compound & symmetry & system & method & E$_g$ (RPBE) [eV] \\
\hline
AlB2-type ThNi$_2$ & - & compare: structure & RPBE & 0.00 \\
YPt & Cmcm & compare: structure & RPBE & 0.00 \\
SrCaTiO$_4$ & P4/nmm & compare: mixture & RPBE & 1.92 \\